First-principles data

HISS+SOC gives the (100) face of Na2O4PTl (space group I-42m) (11.2 Å thick film) a computed smallest direct gap of 3.989 eV.
OFR2 predicts that the (100) surface of Pd4AuSn (space group C2/m) (16.7 Å film) (remark: doubtful: it includes the strain energy of another functional's geometry) has a γ_surf of 1.6 J m-2.
GGA-PBEsol gives Cu2HgS2SiTe2 (space group Fmm2) a ΔE_f of -0.2 eV/atom.
r²SCAN gives GaO2Pd (space group R-3m) an average volume per atom of 11 A^3/atom.
PET-OMAD-S (machine-learned potential) predicts that Cd incorporated on the Al sublattice (next to 1 C and 3 N) in Al6C3N2 (space group R-3m) (sublattice concentration 1/18) has a substitutional energy of 3.1 eV.
r²SCAN predicts that the (10-10) face of FePt5 (space group P-62m) (8.2 Å thick film) has a γ_surf of 2.1 J m-2.
r²SCAN+D3(BJ)-ATM predicts that Si incorporated on the Se sublattice (6-fold site) in Sb2Se2Te (space group R3m) (sublattice concentration 1/14) has a substitutional energy of 2.2 eV.
r²SCAN gives Pd2Si2Zr (space group I4/mmm) an average volume per atom of 16 A^3/atom.